{"compound": "Cu self-diffusion along the coincidence interface of Cu(111) with O-terminated α-Al2O3(0001)", "system": "matched at 13:4 surface cells, rotated by 13.9°, Al2O3 strained by -4.2% and -4.2%", "method": "DFT-r2SCAN", "remark": "this method missed its lab check; an idealized interface; may depend on the cell's width; not relaxed in its magnetic state", "formation energy of the Cu vacancy [eV]": 0.60, "formation energy of the Cu self-interstitial [eV]": 1.43}